Simulation summary

1. Al1 La1 Zn3 (space group I4mm, #107): HSE06 elastic stiffness coefficient c33 112.9 GPa, elastic stiffness coefficient c44 53.73 GPa, polycrystalline Poisson's ratio ν (Hill average) 0.215, longitudinal acoustic velocity (polycrystalline average) 4.772 km s⁻¹, S-wave velocity of the polycrystalline material 2.875 km s⁻¹, θD from elastic constants 347.5 K
2. Sc3ZnIn3Si2 (space group P-62m): PBEsol elastic stiffness coefficient c33 131.0 GPa, elastic stiffness coefficient c44 42.59 GPa, polycrystalline Poisson's ratio ν (Hill average) 0.296, longitudinal acoustic velocity (polycrystalline average) 4.907 km s⁻¹, S-wave velocity of the polycrystalline material 2.640 km s⁻¹, θD from elastic constants 327.9 K
3. ZrSn2O6 (space group P-31m): PBEsol elastic stiffness coefficient c33 224.1 GPa, elastic stiffness coefficient c44 126.9 GPa, polycrystalline Poisson's ratio ν (Hill average) 0.289, longitudinal acoustic velocity (polycrystalline average) 7.054 km s⁻¹, S-wave velocity of the polycrystalline material 3.845 km s⁻¹, θD from elastic constants 554.5 K
4. Br1 Cl5 Ge1 Tl2 (space group I4mm, #107): PBEsol elastic stiffness coefficient c33 26.55 GPa, elastic stiffness coefficient c44 12.38 GPa, maximum zone-centre vibrational frequency of the computational cell 301.5 cm^-1, polycrystalline Poisson's ratio ν (Hill average) 0.273, longitudinal acoustic velocity (polycrystalline average) 2.422 km s⁻¹, S-wave velocity of the polycrystalline material 1.355 km s⁻¹
5. Cu1 Lu1 O2 (space group R-3m, #166): PBEsol elastic stiffness coefficient c33 320.9 GPa, elastic stiffness coefficient c44 14.66 GPa, polycrystalline Poisson's ratio ν (Hill average) 0.371
6. N1 Sc2 Si2 Y2 (space group I4/mmm, #139): PBEsol elastic stiffness coefficient c33 198.2 GPa, elastic stiffness coefficient c44 48.49 GPa, polycrystalline Poisson's ratio ν (Hill average) 0.229, longitudinal acoustic velocity (polycrystalline average) 6.820 km s⁻¹, S-wave velocity of the polycrystalline material 4.042 km s⁻¹, θD from elastic constants 498.0 K
7. Cu2 P1 S4 (space group I-42m, #121): HSE06 (remark: doubtful: it relaxed to a cell whose proportions differ from the given one's by over 8%) elastic stiffness coefficient c33 61.67 GPa, elastic stiffness coefficient c44 16.06 GPa, polycrystalline Poisson's ratio ν (Hill average) 0.339, longitudinal acoustic velocity (polycrystalline average) 4.492 km s⁻¹, S-wave velocity of the polycrystalline material 2.218 km s⁻¹, θD from elastic constants 273.2 K
8. Ru5 W1 (space group P-62m, #189): HSE06 elastic stiffness coefficient c33 740.1 GPa, elastic stiffness coefficient c44 212.8 GPa, polycrystalline Poisson's ratio ν (Hill average) 0.245, longitudinal acoustic velocity (polycrystalline average) 6.810 km s⁻¹, S-wave velocity of the polycrystalline material 3.955 km s⁻¹, θD from elastic constants 547.1 K
9. SrMgAu2Ga2 (space group P-3m1): PBEsol elastic stiffness coefficient c33 91.50 GPa, elastic stiffness coefficient c44 23.92 GPa, direction-averaged Drude plasma frequency 5.444 eV, ωp (basal plane) 6.439 eV, c-axis Drude plasma frequency 2.442 eV, ⟨ρλ⟩ (orientational average) 14.77 10⁻¹⁶ Ω m²
10. Ta4CP2N (space group P-3m1): PBEsol elastic stiffness coefficient c33 420.8 GPa, elastic stiffness coefficient c44 180.5 GPa, polycrystalline Poisson's ratio ν (Hill average) 0.285, longitudinal acoustic velocity (polycrystalline average) 5.687 km s⁻¹, S-wave velocity of the polycrystalline material 3.118 km s⁻¹, θD from elastic constants 438.8 K
11. Ga2 La1 Ni4 Zr1 (space group P-6m2, #187): PBEsol elastic stiffness coefficient c33 149.7 GPa, elastic stiffness coefficient c44 30.15 GPa, polycrystalline Poisson's ratio ν (Hill average) 0.353, longitudinal acoustic velocity (polycrystalline average) 4.619 km s⁻¹, S-wave velocity of the polycrystalline material 2.200 km s⁻¹, θD from elastic constants 293.9 K
12. Ga5 P1 Sb4 (space group R3m, #160): PBEsol elastic stiffness coefficient c33 114.3 GPa, elastic stiffness coefficient c44 29.58 GPa, polycrystalline Poisson's ratio ν (Hill average) 0.257, hardness (Vickers, empirical estimate) 4.891 GPa, longitudinal acoustic velocity (polycrystalline average) 4.292 km s⁻¹, S-wave velocity of the polycrystalline material 2.456 km s⁻¹
13. As1 Ca4 Cl1 S2 (space group I4/mmm, #139): PBEsol elastic stiffness coefficient c33 98.95 GPa, elastic stiffness coefficient c44 27.33 GPa, polycrystalline Poisson's ratio ν (Hill average) 0.222, longitudinal acoustic velocity (polycrystalline average) 5.748 km s⁻¹, S-wave velocity of the polycrystalline material 3.436 km s⁻¹, θD from elastic constants 395.0 K
14. Ge2 Hg1 Mg1 P4 (space group I-4, #82): PBEsol elastic stiffness coefficient c33 93.77 GPa, elastic stiffness coefficient c44 45.48 GPa, maximum zone-centre vibrational frequency of the computational cell 380.8 cm^-1, polycrystalline Poisson's ratio ν (Hill average) 0.295, longitudinal acoustic velocity (polycrystalline average) 5.013 km s⁻¹, S-wave velocity of the polycrystalline material 2.701 km s⁻¹
15. Cd1 La2 Y1 (space group P4/mmm, #123): PBEsol elastic stiffness coefficient c33 65.98 GPa, elastic stiffness coefficient c44 24.59 GPa, direction-averaged Drude plasma frequency 3.771 eV, ωp (basal plane) 3.590 eV, c-axis Drude plasma frequency 4.107 eV, ⟨ρλ⟩ (orientational average) 13.30 10⁻¹⁶ Ω m²
16. B2 N2 Ni1 Y2 Zn1 (space group P-4m2, #115): PBEsol elastic stiffness coefficient c33 387.3 GPa, elastic stiffness coefficient c44 105.1 GPa, polycrystalline Poisson's ratio ν (Hill average) 0.251, longitudinal acoustic velocity (polycrystalline average) 7.086 km s⁻¹, S-wave velocity of the polycrystalline material 4.084 km s⁻¹, θD from elastic constants 597.2 K